compound; space group; system; functional; computed band gap [eV]
orthorhombic Rh4AgLi; Pmmm, #47; shear strain of +2.4% between the [010] and [001] directions; HISS+SOC; 0.00
cubic Ba2TiSnO6; Fm-3m, #225; pressurized to 3 GPa; HSE06; 4.74